Calculated properties

tetragonal MoB, [110], [001] shear strain component = +1.5% / DFT (r2SCAN) / average nearest-neighbor distance ⟨d_NN⟩ 2.080 Å / minimum distance from B to its nearest neighbors 1.857 Å / largest B–ligand distance in the first coordination shell 1.880 Å
Co2N (Pnnm, orthorhombic), [010], [100] shear strain component = +3.6% / DFT (r2SCAN) / average nearest-neighbor distance ⟨d_NN⟩ 1.857 Å / minimum distance from N to its nearest neighbors 1.833 Å / largest N–ligand distance in the first coordination shell 1.898 Å
In2Ga3P2As3 (Imm2), +2% biaxial strain in the (001) plane, other dimensions held / hybrid DFT (HSE06) / average nearest-neighbor distance ⟨d_NN⟩ 2.495 Å / minimum distance from Ga to its nearest neighbors 2.446 Å / largest Ga–ligand distance in the first coordination shell 2.508 Å
Ir6WZr (P4/mmm, tetragonal), in the TaWIr6 lattice / DFT (r2SCAN) / average nearest-neighbor distance ⟨d_NN⟩ 2.702 Å / mean distance d_avg of the 12 nearest atoms from the Zr site 2.774 Å
Zn3HgSe4 (R3m, rhombohedral), in the HgZn3S4 lattice / DFT (r2SCAN) / average nearest-neighbor distance ⟨d_NN⟩ 2.360 Å / mean distance d_avg of the 4 nearest atoms from the Se site 2.396 Å
Mg2BaSeS2 (Immm, orthorhombic), uniaxial [001] strain of +3%, laterally clamped / DFT (r2SCAN) / average nearest-neighbor distance ⟨d_NN⟩ 2.686 Å / minimum distance from S to its nearest neighbors 2.521 Å / largest S–ligand distance in the first coordination shell 2.638 Å
Co2CaO6 (P-31m, trigonal), +0.75% [11-20] uniaxial strain / DFT (r2SCAN) (remark: doubtful: the cells may differ in a second way, such as a distortion that only some of them made, so their differences needn't come from the stated change) / average nearest-neighbor distance ⟨d_NN⟩ 1.875 Å / minimum distance from Co to its nearest neighbors 1.814 Å / largest Co–ligand distance in the first coordination shell 1.827 Å
Pt6TiAl (P4/mmm, tetragonal), in the MgTiPt6 lattice / DFT (r2SCAN) / average nearest-neighbor distance ⟨d_NN⟩ 2.763 Å / mean distance d_avg of the 12 nearest atoms from the Al site 2.780 Å
CuScMg (Cmcm, orthorhombic), in the MgScPt lattice / DFT (r2SCAN) / average nearest-neighbor distance ⟨d_NN⟩ 2.788 Å / mean distance d_avg of the 9 nearest atoms from the Cu site 2.818 Å
fluorite CaF2, [001], [110] shear strain component = +3.38% / DFT (r2SCAN) / average nearest-neighbor distance ⟨d_NN⟩ 2.329 Å / minimum distance from F to its nearest neighbors 2.329 Å / largest F–ligand distance in the first coordination shell 2.383 Å
AlGa2ScN4 (P2/m, monoclinic), in the ScIn2AlN4 lattice / DFT (r2SCAN) / average nearest-neighbor distance ⟨d_NN⟩ 2.146 Å / mean distance d_avg of the 6 nearest atoms from the Ga site 2.245 Å
GaAl3As2Sb2 (P-4m2), on the lattice of GaAl3P2Sb2 / DFT (r2SCAN) / average nearest-neighbor distance ⟨d_NN⟩ 2.498 Å / mean distance d_avg of the 4 nearest atoms from the As site 2.454 Å
ZrRuSi2 (R-3m), on the lattice of ZrCoSi2 / DFT (r2SCAN) / average nearest-neighbor distance ⟨d_NN⟩ 2.408 Å / mean distance d_avg of the 6 nearest atoms from the Ru site 2.311 Å
BaB2GeO6 (R-3, rhombohedral), uniaxial [0001] strain of +1.5%, laterally clamped / DFT (r2SCAN) / average nearest-neighbor distance ⟨d_NN⟩ 1.564 Å / minimum distance from B to its nearest neighbors 1.378 Å / largest B–ligand distance in the first coordination shell 1.378 Å
Fe2SrSb2 (P-3m1, trigonal), in the SrMn2Sb2 lattice / DFT (PBEsol) / average nearest-neighbor distance ⟨d_NN⟩ 2.662 Å / mean distance d_avg of the 7 nearest atoms from the Fe site 2.730 Å
ZnCd5SeS3Te2 (Cm, monoclinic), biaxially strained by -3% in the (010) plane, cell otherwise fixed / hybrid DFT (HSE06) / average nearest-neighbor distance ⟨d_NN⟩ 2.499 Å / minimum distance from Cd to its nearest neighbors 2.496 Å / largest Cd–ligand distance in the first coordination shell 2.780 Å